Compound; Case; Method; Remark; Result
amorphous InGaZnO4; "O atom (bonded to 1 In, 1 Ga and 1 Zn; 3.21 Å from the defect) at an O vacancy with one H 3.4 Å away (charge -1; as H on metal; the missing O was bonded to 3 In and 1 Ga; the metals nearest to the vacant site are Ga at 1.5 Å, Zn at 1.9 Å, Ga at 2.2 Å, Zn at 3.2 Å and Ga at 3.3 Å)"; LAK on r2SCAN geometries; "such values missed their lab check; a learned potential made the glass; metals trap two of the electrons, and in HSE06 such forms are almost never as stable as charge +1; the sign means little, as η is near 1"; ¹⁷O quadrupolar coupling constant C_Q -5.01 MHz
amorphous mixed oxide of indium, gallium and zinc in the atomic proportions 3:2:1; "O atom (bonded to 2 In and 1 Ga; 3.57 Å from the defect) at interstitial H (charge +1; as a hydroxyl; nearest metals Ga at 2.4 Å, Zn at 2.7 Å, In at 2.7 Å, Ga at 2.8 Å and In at 3.2 Å)"; HSE06 on r2SCAN geometries; "such values missed their lab check; a learned potential made the glass"; ¹⁷O quadrupolar coupling constant C_Q 5.67 MHz
amorphous In-Ga oxide (In:Ga = 1:2); O atom (bonded to 1 In and 3 Ga at 1.90 to 2.19 Å), defect-free, quenched sample 7; r2SCAN; "such values missed their lab check; a learned potential made the glass; the sign means little, as η is near 1"; "¹⁷O quadrupolar coupling constant C_Q 2.76 MHz; EFG tensor asymmetry 0.91"
Ga-Zn-O in the amorphous phase (Ga:Zn at. ratio 5:1); "O atom (bonded to 2 Ga and 1 Zn; 3.77 Å from the defect) at interstitial H (charge +1; as a hydroxyl; nearest metals Ga at 2.4 Å, Ga at 2.5 Å, Ga at 2.5 Å, Zn at 3.0 Å and Ga at 3.1 Å)"; LAK on r2SCAN geometries; "such values missed their lab check; a learned potential made the glass"; ¹⁷O quadrupolar coupling constant C_Q 5.90 MHz
amorphous In2O3; "O atom (bonded to 4 In; 3.77 Å from the defect) at interstitial H (charge -1; as H on metal; nearest metals In at 1.9 Å, In at 2.0 Å, In at 2.8 Å, In at 3.0 Å and In at 3.3 Å)"; LAK on r2SCAN geometries; "such values missed their lab check; a learned potential made the glass; usually not the lowest form at this charge"; ¹⁷O quadrupolar coupling constant C_Q 1.84 MHz
In-Ga-O in the amorphous phase (In:Ga at. ratio 2:1); "O atom (neighbours Ga at 2.07 Å (which has 6 O), In at 2.11 Å (6 O), In at 2.14 Å (6 O), In at 2.42 Å (7 O); 3.67 Å from the defect) at an O vacancy (charge +2; the missing O was bonded to 2 In and 2 Ga; nearest metals In at 1.8 Å, Ga at 2.1 Å, In at 2.2 Å, Ga at 2.6 Å and Ga at 3.4 Å)"; r2SCAN; "such values missed their lab check; a learned potential made the glass; includes a lasting rearrangement of the glass"; "¹⁷O quadrupolar coupling constant C_Q -1.87 MHz; EFG tensor asymmetry 0.72"
amorphous In-Ga-Zn oxide (In:Ga:Zn = 2:1:1); O atom (bonded to 3 In at 2.01 to 2.18 Å), defect-free, quenched sample 8; HSE06 on r2SCAN geometries; "such values missed their lab check; a learned potential made the glass"; ¹⁷O quadrupolar coupling constant C_Q 4.65 MHz
In-Zn-O in the amorphous phase (In:Zn at. ratio 1:2); "O atom (bonded to 4 In; 3.46 Å from the defect) at an O vacancy (charge +2; the missing O was bonded to 1 In and 3 Zn; nearest metals Zn at 1.6 Å, Zn at 2.2 Å, Zn at 2.2 Å, In at 3.2 Å and In at 3.3 Å)"; LAK on r2SCAN geometries; "such values missed their lab check; a learned potential made the glass; includes a lasting rearrangement of the glass"; ¹⁷O quadrupolar coupling constant C_Q -3.32 MHz
amorphous mixed oxide of indium, gallium and zinc in the atomic proportions 5:1:6; "O atom (bonded to 1 Ga and 2 Zn; 3.32 Å from the defect) at interstitial H (charge +1; as a hydroxyl; nearest metals Zn at 2.4 Å, Ga at 2.5 Å, In at 2.7 Å, In at 2.7 Å and In at 3.0 Å)"; r2SCAN; "such values missed their lab check; a learned potential made the glass; includes a lasting rearrangement of the glass"; "¹⁷O quadrupolar coupling constant C_Q 4.68 MHz; EFG tensor asymmetry 0.82"
amorphous In-Ga-Zn oxide (In:Ga:Zn = 3:1:1); "O atom (bonded to 2 In and 1 Zn; 1.97 Å from the defect) at interstitial H (charge +1; as a hydroxyl; nearest metals Ga at 2.4 Å, In at 2.6 Å, In at 2.7 Å, Zn at 2.8 Å and In at 3.0 Å)"; r2SCAN; "such values missed their lab check; a learned potential made the glass; the sign means little, as η is near 1"; "¹⁷O quadrupolar coupling constant C_Q 4.18 MHz; EFG tensor asymmetry 0.96"
In-Ga-O in the amorphous phase (In:Ga at. ratio 1:5); "O atom (bonded to 1 In and 2 Ga; to 1 In and 3 Ga without the defect; 3.13 Å from the defect) at an O vacancy (charge 0; the missing O was bonded to 3 Ga; nearest metals Ga at 1.5 Å, Ga at 2.0 Å, Ga at 2.1 Å, In at 3.5 Å and Ga at 3.7 Å)"; LAK on r2SCAN geometries; "such values missed their lab check; a learned potential made the glass"; ¹⁷O quadrupolar coupling constant C_Q 3.39 MHz
In-Zn-O in the amorphous phase (In:Zn at. ratio 5:1); "O atom (bonded to 3 In; 3.12 Å from the defect) at an O vacancy (charge +2; the missing O was bonded to 3 In; nearest metals In at 2.3 Å, In at 2.4 Å, In at 2.4 Å, In at 3.2 Å and In at 3.5 Å)"; HSE06 on r2SCAN geometries; "such values missed their lab check; a learned potential made the glass"; ¹⁷O quadrupolar coupling constant C_Q 6.42 MHz